| Formula | System | Theory | Remark | Nuclear quadrupole coupling constant C_Q of ¹⁷O [MHz] |
|---|---|---|---|---|
| InGaZnO₄ (amorphous, low density, 5.24 g/cm³) | O atom (bonded to 2 In and 2 Zn; 2.96 Å from the defect) at interstitial H (charge -1; as H on metal; nearest metals Zn at 1.6 Å, Zn at 1.7 Å, Ga at 2.7 Å, Zn at 3.1 Å and In at 3.1 Å) | LAK on r²SCAN geometries | such values missed their lab check; a learned potential made the glass; usually not the lowest form at this charge | -3.24 |